Formula & Method & Result \\
\hline
O/Al/Mo/Al(111) at -1% strain & PET-MAD (a learned potential) & energy of adsorption of oxygen at 1/4 ML surface coverage -5.43 eV; E$_{ads}$(O) from 1/4 to 1/2 ML -5.35 eV; E$_{ads}$(O) from 1/2 to 1 ML -6.27 eV; frequency of the oxygen vibration normal to the surface at 1/4 ML coverage 382 1/cm \\
O* on strained Hf(0001) (ε = +2%) & BEEF-vdW (Quantum ESPRESSO) & energy of adsorption of oxygen at 1/4 ML surface coverage -6.05 eV; change in surface work function upon adsorption of 1/4 ML -0.13 eV \\
O* on strained Cu(111) (ε = +5%) & the mean of r²SCAN and BEEF-vdW & energy of adsorption of oxygen at 1/4 ML surface coverage -1.78 eV; change in surface work function upon adsorption of 1/4 ML 1 eV; frequency of the oxygen vibration normal to the surface at 1/4 ML coverage 400 1/cm; ΔE for exchanging the top two layers in the presence of oxygen 0.00 eV atom⁻¹ \\
atomic oxygen on the Tc monolayer supported on V(110) at a strain of -4.5% & PET-MAD (a learned potential) & energy of adsorption of oxygen at 1/4 ML surface coverage -3.75 eV; E$_{ads}$(O) from 1/4 to 1/2 ML -3.55 eV; E$_{ads}$(O) from 1/2 to 1 ML -2.79 eV; frequency of the oxygen vibration normal to the surface at 1/4 ML coverage 546 1/cm \\
O-covered Re(0001) & r²SCAN (VASP) & energy of adsorption of oxygen at 1/4 ML surface coverage -3.76 eV; E$_{ads}$(O) from 1/4 to 1/2 ML -3.69 eV; change in surface work function upon adsorption of 1/4 ML 0.16 eV; frequency of the oxygen vibration normal to the surface at 1/4 ML coverage 563 1/cm \\
O/Re/Rh/Re(0001) & r²SCAN (our DFT code, four layers) & energy of adsorption of oxygen at 1/4 ML surface coverage -3.84 eV; E$_{ads}$(O) from 1/4 to 1/2 ML -3.63 eV; E$_{ads}$(O) from 1/2 to 1 ML -3.36 eV; change in surface work function upon adsorption of 1/4 ML -0.17 eV \\
oxygen on Tc(0001) & r²SCAN (our DFT code, free layers: 2, k points: 12, layers: 6, vacuum ang: 18) & energy of adsorption of oxygen at 1/4 ML surface coverage -3.90 eV; E$_{ads}$(O) from 1/4 to 1/2 ML -3.62 eV; change in surface work function upon adsorption of 1/4 ML 0.30 eV; frequency of the oxygen vibration normal to the surface at 1/4 ML coverage 527 1/cm \\
O* on strained Ir(111) (ε = +2%) & r²SCAN (VASP) & energy of adsorption of oxygen at 1/4 ML surface coverage -1.66 eV; E$_{ads}$(O) from 1/4 to 1/2 ML -1.49 eV; E$_{ads}$(O) from 1/2 to 1 ML -0.736 eV; change in surface work function upon adsorption of 1/4 ML 0.33 eV \\
O/Mg/Ag/Mg(0001) at -4.9% strain & PET-MAD (a learned potential) & energy of adsorption of oxygen at 1/4 ML surface coverage -5.30 eV; E$_{ads}$(O) from 1/4 to 1/2 ML -5.49 eV; E$_{ads}$(O) from 1/2 to 1 ML -5.08 eV; frequency of the oxygen vibration normal to the surface at 1/4 ML coverage 284 1/cm \\
oxygen on W(110) at +2% strain & r²SCAN (our DFT code) & energy of adsorption of oxygen at 1/4 ML surface coverage -4.44 eV; E$_{ads}$(O) from 1/4 to 1/2 ML -4.38 eV; E$_{ads}$(O) from 1/2 to 1 ML -3.79 eV; change in surface work function upon adsorption of 1/4 ML -0.035 eV; frequency of the oxygen vibration normal to the surface at 1/4 ML coverage 505 1/cm \\
atomic oxygen on the Ir monolayer supported on Cd/Ag(111) at a strain of +4% & BEEF-vdW (Quantum ESPRESSO) & energy of adsorption of oxygen at 1/4 ML surface coverage -3.05 eV; E$_{ads}$(O) from 1/4 to 1/2 ML -1.88 eV; E$_{ads}$(O) from 1/2 to 1 ML -1.62 eV; change in surface work function upon adsorption of 1/4 ML -0.15 eV; frequency of the oxygen vibration normal to the surface at 1/4 ML coverage 265 1/cm \\
oxygen adsorbed on a single atomic layer of iron on nickel (111) & the mean of r²SCAN and BEEF-vdW & energy of adsorption of oxygen at 1/4 ML surface coverage -3.15 eV; E$_{ads}$(O) from 1/4 to 1/2 ML -2.03 eV; E$_{ads}$(O) from 1/2 to 1 ML -1.20 eV; change in surface work function upon adsorption of 1/4 ML 0.54 eV; frequency of the oxygen vibration normal to the surface at 1/4 ML coverage 532 1/cm; ΔE for exchanging the top two layers in the presence of oxygen 0.25 eV atom⁻¹ \\
atomic oxygen on the Pt monolayer supported on Os/Ir(111) at a strain of +4% & BEEF-vdW (Quantum ESPRESSO, free layers: 2, layers: 4) & energy of adsorption of oxygen at 1/4 ML surface coverage -0.784 eV; E$_{ads}$(O) from 1/4 to 1/2 ML -0.286 eV; E$_{ads}$(O) from 1/2 to 1 ML 0.622 eV; frequency of the oxygen vibration normal to the surface at 1/4 ML coverage 403 1/cm \\
O/Os/Pt/Os(0001) at +4% strain & PET-MAD (a learned potential) & energy of adsorption of oxygen at 1/4 ML surface coverage -4.57 eV; E$_{ads}$(O) from 1/4 to 1/2 ML -3.78 eV; E$_{ads}$(O) from 1/2 to 1 ML -2.93 eV; frequency of the oxygen vibration normal to the surface at 1/4 ML coverage 402 1/cm \\
O adsorbed on monolayer Ir on Ag/Pd(111) & the mean of r²SCAN and BEEF-vdW & energy of adsorption of oxygen at 1/4 ML surface coverage -2.48 eV; E$_{ads}$(O) from 1/4 to 1/2 ML -1.81 eV; E$_{ads}$(O) from 1/2 to 1 ML -0.665 eV; change in surface work function upon adsorption of 1/4 ML 0.02 eV; ΔE for exchanging the top two layers in the presence of oxygen 0.71 eV atom⁻¹ \\
O-covered Sc(0001) & PET-MAD (a learned potential) & energy of adsorption of oxygen at 1/4 ML surface coverage -7.58 eV; E$_{ads}$(O) from 1/4 to 1/2 ML -7.21 eV; E$_{ads}$(O) from 1/2 to 1 ML -7.21 eV; frequency of the oxygen vibration normal to the surface at 1/4 ML coverage 399 1/cm \\
O* on strained Os(0001) (ε = -1%) & HSE06 (VASP) & energy of adsorption of oxygen at 1/4 ML surface coverage -2.27 eV; change in surface work function upon adsorption of 1/4 ML 0.04 eV \\
oxygen adsorbed on a single atomic layer of technetium on iridium (111) & the mean of r²SCAN and BEEF-vdW & energy of adsorption of oxygen at 1/4 ML surface coverage -3.74 eV; E$_{ads}$(O) from 1/4 to 1/2 ML -3.42 eV; E$_{ads}$(O) from 1/2 to 1 ML -3.01 eV; change in surface work function upon adsorption of 1/4 ML 0.0064 eV; frequency of the oxygen vibration normal to the surface at 1/4 ML coverage 504 1/cm; ΔE for exchanging the top two layers in the presence of oxygen 0.45 eV atom⁻¹ \\
O/Be/Co/Be(0001) at +4.1% strain & PET-MAD (a learned potential) & energy of adsorption of oxygen at 1/4 ML surface coverage -5.37 eV; E$_{ads}$(O) from 1/4 to 1/2 ML -5.36 eV; E$_{ads}$(O) from 1/2 to 1 ML -4.02 eV; frequency of the oxygen vibration normal to the surface at 1/4 ML coverage 492 1/cm \\
oxygen on a monolayer of V on Cu on Ni(111) at +7% strain & PET-MAD (a learned potential) & energy of adsorption of oxygen at 1/4 ML surface coverage -6.45 eV; E$_{ads}$(O) from 1/4 to 1/2 ML -5.80 eV; E$_{ads}$(O) from 1/2 to 1 ML -4.58 eV; frequency of the oxygen vibration normal to the surface at 1/4 ML coverage 525 1/cm \\
O-covered Pt(111) & the mean of r²SCAN and BEEF-vdW & energy of adsorption of oxygen at 1/4 ML surface coverage -1.06 eV; E$_{ads}$(O) from 1/4 to 1/2 ML -0.527 eV; E$_{ads}$(O) from 1/2 to 1 ML 0.598 eV; frequency of the oxygen vibration normal to the surface at 1/4 ML coverage 461 1/cm; ΔE for exchanging the top two layers in the presence of oxygen 0.00 eV atom⁻¹ \\
oxygen on a monolayer of Al on Re(0001) & BEEF-vdW (VASP, free layers: 2, k points: 12, layers: 4, spin orbit: False) & energy of adsorption of oxygen at 1/4 ML surface coverage -4.38 eV; E$_{ads}$(O) from 1/4 to 1/2 ML -4.04 eV; E$_{ads}$(O) from 1/2 to 1 ML -4.55 eV; change in surface work function upon adsorption of 1/4 ML 0.57 eV; frequency of the oxygen vibration normal to the surface at 1/4 ML coverage 463 1/cm \\
oxygen on Pd(111) & PET-MAD (a learned potential) & energy of adsorption of oxygen at 1/4 ML surface coverage -2.25 eV; E$_{ads}$(O) from 1/4 to 1/2 ML -1.57 eV; E$_{ads}$(O) from 1/2 to 1 ML -0.17 eV; frequency of the oxygen vibration normal to the surface at 1/4 ML coverage 466 1/cm \\
atomic oxygen on the Ru monolayer supported on Ir/Re(0001) at a strain of +8% & the mean of r²SCAN and BEEF-vdW & energy of adsorption of oxygen at 1/4 ML surface coverage -3.41 eV; frequency of the oxygen vibration normal to the surface at 1/4 ML coverage 380 1/cm; ΔE for exchanging the top two layers in the presence of oxygen 0.20 eV atom⁻¹ \\
oxygen on a monolayer of Cu on Ru(0001) at -3% strain & PET-MAD (a learned potential) & energy of adsorption of oxygen at 1/4 ML surface coverage -2.71 eV; E$_{ads}$(O) from 1/4 to 1/2 ML -1.63 eV; E$_{ads}$(O) from 1/2 to 1 ML -0.0614 eV; frequency of the oxygen vibration normal to the surface at 1/4 ML coverage 422 1/cm \\
O adsorbed on monolayer Pt on Ag/Au(111) & r²SCAN (VASP) & energy of adsorption of oxygen at 1/4 ML surface coverage -1.74 eV; E$_{ads}$(O) from 1/4 to 1/2 ML -0.905 eV; E$_{ads}$(O) from 1/2 to 1 ML 0.652 eV; frequency of the oxygen vibration normal to the surface at 1/4 ML coverage 401 1/cm \\
oxygen on a monolayer of Cu on Cu on Ni(111) at +3% strain & the mean of r²SCAN and BEEF-vdW & energy of adsorption of oxygen at 1/4 ML surface coverage -1.60 eV; E$_{ads}$(O) from 1/4 to 1/2 ML -0.218 eV; E$_{ads}$(O) from 1/2 to 1 ML 1.19 eV; ΔE for exchanging the top two layers in the presence of oxygen 0.00 eV atom⁻¹ \\
atomic oxygen on the Pt monolayer supported on Os/Re(0001) at a strain of +3% & PET-MAD (a learned potential) & energy of adsorption of oxygen at 1/4 ML surface coverage -1.94 eV; E$_{ads}$(O) from 1/4 to 1/2 ML -1.41 eV; E$_{ads}$(O) from 1/2 to 1 ML -0.332 eV; frequency of the oxygen vibration normal to the surface at 1/4 ML coverage 383 1/cm \\
atomic oxygen on the Ni monolayer supported on Zn/Cu(111) at a strain of +3% & PET-MAD (a learned potential) & energy of adsorption of oxygen at 1/4 ML surface coverage -3.77 eV; E$_{ads}$(O) from 1/4 to 1/2 ML -2.93 eV; E$_{ads}$(O) from 1/2 to 1 ML -1.34 eV; frequency of the oxygen vibration normal to the surface at 1/4 ML coverage 489 1/cm \\
O-covered Ru(0001) & r²SCAN (our DFT code, four layers) & energy of adsorption of oxygen at 1/4 ML surface coverage -3.03 eV; E$_{ads}$(O) from 1/4 to 1/2 ML -2.39 eV; E$_{ads}$(O) from 1/2 to 1 ML -1.82 eV; change in surface work function upon adsorption of 1/4 ML 0.20 eV \\
O-covered Co(0001) & BEEF-vdW (Quantum ESPRESSO) & energy of adsorption of oxygen at 1/4 ML surface coverage -2.62 eV; E$_{ads}$(O) from 1/4 to 1/2 ML -1.65 eV; E$_{ads}$(O) from 1/2 to 1 ML -0.892 eV; change in surface work function upon adsorption of 1/4 ML 0.69 eV \\
atomic oxygen on the Rh monolayer supported on Os/Pt(111) at a strain of +3% & PET-MAD (a learned potential) & energy of adsorption of oxygen at 1/4 ML surface coverage -2.95 eV; E$_{ads}$(O) from 1/4 to 1/2 ML -2.46 eV; E$_{ads}$(O) from 1/2 to 1 ML -1.71 eV; frequency of the oxygen vibration normal to the surface at 1/4 ML coverage 428 1/cm \\